First-principles data

| Crystal | Symmetry | Functional | Result |
|---|---|---|---|
| tetragonal Ti-Mn-Ir compound TiMnIr2 | No. 123 | DFT (r2SCAN) | 3d-projected local density of states at the Fermi level per eV per titanium atom 0.25; 3d-projected local density of states at the Fermi level per eV per manganese atom 0.23; 5d-projected local density of states at the Fermi level per eV per iridium atom 0.25 |
| RhIr3 | Pm-3m | DFT (r2SCAN) | 4d-projected local density of states at the Fermi level per eV per rhodium atom 0.86; 5d-projected local density of states at the Fermi level per eV per iridium atom 0.92 |
| tetragonal La-Cu-Ga compound LaCu4Ga8 | No. 139 | DFT (r2SCAN) | 5d-projected local density of states at the Fermi level per eV per lanthanum atom 0.46; 4f-projected local density of states at the Fermi level per eV per lanthanum atom 0.17; 3d-projected local density of states at the Fermi level per eV per copper atom 0.10; 4s-projected local density of states at the Fermi level per eV per gallium atom 0.11; 4p-projected local density of states at the Fermi level per eV per gallium atom 0.21 |
| tetragonal U-Ru-Sn compound U2Ru2Sn | No. 127 | DFT (r2SCAN) | 6d-projected local density of states at the Fermi level per eV per uranium atom 0.29; 5f-projected local density of states at the Fermi level per eV per uranium atom 1.62; 4d-projected local density of states at the Fermi level per eV per ruthenium atom 0.28; 5s-projected local density of states at the Fermi level per eV per tin atom 0.033; 5p-projected local density of states at the Fermi level per eV per tin atom 0.19 |
| Ta2BSb | P63/mmc | DFT (r2SCAN) | 5d-projected local density of states at the Fermi level per eV per tantalum atom 0.33; 2p-projected local density of states at the Fermi level per eV per boron atom 0.10; 5s-projected local density of states at the Fermi level per eV per antimony atom 0.019; 5p-projected local density of states at the Fermi level per eV per antimony atom 0.27 |
| C14 MoFe2 | - | DFT (r2SCAN) | 4d-projected local density of states at the Fermi level per eV per molybdenum atom 0.83; 3d-projected local density of states at the Fermi level per eV per iron atom 0.53 |
| HfCoAs | Pnma | DFT (r2SCAN) | 5d-projected local density of states at the Fermi level per eV per hafnium atom 0.081; 3d-projected local density of states at the Fermi level per eV per cobalt atom 0.20; 4s-projected local density of states at the Fermi level per eV per arsenic atom 0.001; 4p-projected local density of states at the Fermi level per eV per arsenic atom 0.021 |
| CaMg14Al | Amm2 | DFT (r2SCAN) | 3d-projected local density of states at the Fermi level per eV per calcium atom 0.94; 3p-projected local density of states at the Fermi level per eV per aluminum atom 0.53 |
| HoH3 | P-3c1 | DFT (r2SCAN) | 5d-projected local density of states at the Fermi level per eV per holmium atom 0.013; 1s-projected local density of states at the Fermi level per eV per hydrogen atom 0.003 |
| orthorhombic HoIrGe2 (holmium iridium germanide) | No. 71 | DFT (r2SCAN) | 5d-projected local density of states at the Fermi level per eV per holmium atom 0.37; 5d-projected local density of states at the Fermi level per eV per iridium atom 0.29; 4s-projected local density of states at the Fermi level per eV per germanium atom 0.021; 4p-projected local density of states at the Fermi level per eV per germanium atom 0.18 |
| monoclinic Zr-Ni-Zn compound ZrNi3Zn9 | No. 12 | DFT (r2SCAN) | 4d-projected local density of states at the Fermi level per eV per zirconium atom 1.28; 3d-projected local density of states at the Fermi level per eV per nickel atom 0.46; 3d-projected local density of states at the Fermi level per eV per zinc atom 0.009 |
| Sr4Fe3IrSi4 | Pm | r2SCAN+rVV10 | 4d-projected local density of states at the Fermi level per eV per strontium atom 0.36; 3d-projected local density of states at the Fermi level per eV per iron atom 0.62; 5d-projected local density of states at the Fermi level per eV per iridium atom 0.30; 3p-projected local density of states at the Fermi level per eV per silicon atom 0.18 |